{"compound": "Si", "space_group": "Pm-3m", "system": "+0.75% biaxial strain in the (001) plane", "method": "GGA-PBEsol", "remark": "doubtful: the k-mesh, or the interpolation on it, may be too coarse", "crystallographic density D_x [g/cm3]": 2.881, "mean nearest-neighbour distance [angstrom]": 2.517, "minimum first-shell coordination distance d_min of Si [angstrom]": 2.517, "ε_⊥ (normal to the (001) plane) [%]": -0.029, "experiment": "unstrained Si (Fd-3m): density = 2.3 g/cm³ (298 K, rounded value)"}
{"compound": "SrPbW₂S₈", "space_group": "I4̄", "method": "HSE", "crystallographic density D_x [g/cm3]": 4.859, "mean nearest-neighbour distance [angstrom]": 2.329, "cell parameter a [angstrom]": 6.288, "lattice constant c [angstrom]": 15.88, "avg. 1NN shell distance (S site) [angstrom]": 2.187}
{"compound": "Cu2Co2TeO6", "space_group": "C2/m", "method": "r²SCAN", "crystallographic density D_x [g/cm3]": 5.486, "mean nearest-neighbour distance [angstrom]": 1.899, "cell parameter a [angstrom]": 5.344, "b [angstrom]": 9.227, "lattice constant c [angstrom]": 5.963, "lattice angle β of the conventional cell [deg]": 105.3}
{"compound": "In₂B₃N₃P₂", "space_group": "I4̄m2", "method": "r²SCAN", "crystallographic density D_x [g/cm3]": 4.638, "mean nearest-neighbour distance [angstrom]": 1.839, "cell parameter a [angstrom]": 2.732, "lattice constant c [angstrom]": 35.11, "mean In-site bond distance (CN = 2) [angstrom]": 2.283}